Simulation summary

With r2SCAN+SOC, we obtain for holes in Ga2SnTe [I-42d] (remark: The undoped crystal's own electrons and holes change the coefficient by 10 μV/K or more up to 10¹⁹ per cm³ at 600 K and up to 10¹⁹ at 900 K, and the second set's often at heavier doping and lower temperature too. Those values, of which some even have their sign reversed, hang on the gap, and on giving electrons and holes the same relaxation time. r2SCAN usually makes a gap too narrow. HSE06 gives these bands a gap of 0.56 eV) a Seebeck coefficient S at T = 300 K and doping concentration 1e+18 cm⁻³ of 407 μV K⁻¹, a Seebeck coefficient S at T = 300 K and doping concentration 1e+19 cm⁻³ of 221 μV K⁻¹, a Seebeck coefficient S at T = 300 K and doping concentration 1e+20 cm⁻³ of 80 μV K⁻¹ and a Seebeck coefficient S at T = 300 K and doping concentration 1e+21 cm⁻³ of 34 μV K⁻¹.